Computed values

- La2Cu3ZnSn4 (P-4m2), +0.75% biaxial strain in the (001) plane: r²SCAN theoretical band gap 0.00 eV
- SnSe2 (R-3m): rev-vdW-DF2 shear modulus (Hill average) 15.25 GPa, Young's modulus (Hill average) 38.70 GPa, elastic constant C11 95.31 GPa, elastic constant C12 24.95 GPa, elastic constant C13 12.86 GPa, elastic constant C33 22.61 GPa